First-principles data

Al4SbAs3 (P-43m) (+1.5% biaxial strain in the (001) plane) was studied in PET-OMAD-S+D3(BJ) (machine-learned potential), where its mean atomic volume equals 24.0 Å^3/atom.